Computed values

| Formula | Space group | Method | Largest sphere-integrated spin magnetic moment [μ_B] |
|---|---|---|---|
| trigonal VMn3Ga2C2 | P3m1 | DFT (r2SCAN) | 2.56 |